Calculated properties

a-InGaZnO4 (cooling rate 270 K/ps), O atom (bonded to 2 In, 1 Ga and 1 Zn; 3.39 Å from the defect) at interstitial H (charge -1; as a hydroxyl; nearest metals Zn at 2.4 Å, Ga at 2.4 Å, Ga at 2.5 Å, In at 2.7 Å and Zn at 2.7 Å) | r2SCAN meta-GGA (remark: not checked against measurements; a learned potential made the glass; the structure isn't a minimum in HSE06; it may ionize in a larger cell; metals trap two of the electrons, and in HSE06 such forms are almost never as stable as charge +1; without the cell's charged background, about 0.2 eV higher per unit of positive charge; with the core hole its sign may differ) | initial-state O 1s binding energy relative to the average for oxygen in the defect-free film -0.14 eV | O 1s BE shift (initial state only, same atom, defective minus pristine) 0.05 eV
amorphous In-Ga-Zn oxide (In:Ga:Zn = 3:1:2), O atom (bonded to 3 In and 1 Zn; 2.86 Å from the defect) at interstitial H (charge -1; as H on metal; nearest metals Ga at 1.8 Å, In at 1.8 Å, Zn at 2.9 Å, In at 3.0 Å and In at 3.3 Å) | r2SCAN meta-GGA (remark: not checked against measurements; a learned potential made the glass; usually not the lowest form at this charge; without the cell's charged background, about 0.2 eV higher per unit of positive charge; with the core hole its sign may differ) | initial-state O 1s binding energy relative to the average for oxygen in the defect-free film 0.37 eV | O 1s BE shift (initial state only, same atom, defective minus pristine) 0.10 eV
In-Ga-Zn oxide (amorphous, 1:1:2 metal atomic ratio), O atom (bonded to 1 In, 1 Ga and 2 Zn; 3.29 Å from the defect) at interstitial H (charge +1; as a hydroxyl; nearest metals Zn at 2.2 Å, Zn at 2.5 Å, In at 2.6 Å, In at 2.8 Å and In at 2.8 Å) | r2SCAN meta-GGA (remark: not checked against measurements; a learned potential made the glass; without the cell's charged background, about 0.2 eV higher per unit of positive charge; with the core hole its sign may differ) | initial-state O 1s binding energy relative to the average for oxygen in the defect-free film 0.26 eV | O 1s BE shift (initial state only, same atom, defective minus pristine) 0.19 eV
In-Ga-Zn oxide (amorphous, 4:2:3 metal atomic ratio), O atom (bonded to 2 In and 1 Ga; 2.91 Å from the defect) at an O vacancy holding one H (charge -1; as H on metal; the missing O was bonded to 2 In and 2 Ga; nearest metals In at 1.5 Å, Zn at 1.7 Å, In at 2.3 Å, Ga at 2.8 Å and Ga at 3.7 Å) | r2SCAN meta-GGA (remark: not checked against measurements; a learned potential made the glass; metals trap two of the electrons, and in HSE06 such forms are almost never as stable as charge +1; without the cell's charged background, about 0.2 eV higher per unit of positive charge; with the core hole its sign may differ) | initial-state O 1s binding energy relative to the average for oxygen in the defect-free film -0.29 eV | O 1s BE shift (initial state only, same atom, defective minus pristine) 0.15 eV